Calculated properties

compound & symmetry & experimental value & theory & result \\
\hline
Ba(OH)$_2$·H$_2$O & No. 44 & Ba(OH)2(H2O) (phase not stated): density = 3.743 g/cm³ (powder, relative density) & r2SCAN+rVV10 & theoretical density 3.82 g/cc; ΔE vs. competing phases 41 meV atom⁻¹; cohesive energy 4.13 eV/atom \\
Ca$_2$HgGe & No. 225 & - & DFT (r2SCAN) & theoretical density 5.82 g/cc; ΔE vs. competing phases 9 meV atom⁻¹; cohesive energy 2.80 eV/atom \\
antifluorite dilithium sulfide & - & density = 1.63 g/cm³ (fluorite, X-ray), cohesive energy = 247.9 kcal/mol, or 3.583 eV per atom (experimental atomization energy per formula unit) & DFT (r2SCAN) & theoretical density 1.66 g/cc; ΔE vs. competing phases -798 meV atom⁻¹; cohesive energy 3.55 eV/atom \\
CsHg$_2$I$_5$ & No. 155 & - & hybrid DFT (HSE06) & computed E$_g$ 2.05 eV \\
KZnAs & No. 194 & - & DFT (r2SCAN) & theoretical density 3.79 g/cc; ΔE vs. competing phases -103 meV atom⁻¹; cohesive energy 2.34 eV/atom \\
Mn$_2$SnOF$_4$ & No. 44 & - & DFT (r2SCAN) & maximum on-site magnetic moment 4.21 Bohr magnetons; saturation magnetization 0.00 T; energy of the lowest non-ferromagnetic order relative to the ferromagnetic state -15 meV per magnetic atom \\
YCuS$_2$ & No. 166 & - & r2SCAN+rVV10 & computed E$_g$ 1.40 eV \\
KCoO$_2$ & No. 164 & - & r2SCAN+U & total magnetic moment per atom 0.00 μB per atom \\